With GFN1-xTB (tight binding), we obtain for wurtzite boron nitride (+2.4% [1-100] uniaxial strain, lateral dimensions fixed) a strain energy E_s of 9.209 meV atom⁻¹ and a longitudinal stress in uniaxial tension (+) or compression (−) of 20.37 GPa.
With DFT-LDA, we obtain for ordered Ba0.75Ca0.25Te (Cmmm, no. 65) ((001) biaxial strain, ε = -1%) a strain energy E_s of 1.796 meV atom⁻¹ and a mean biaxial stress (tension positive) of -0.713 GPa.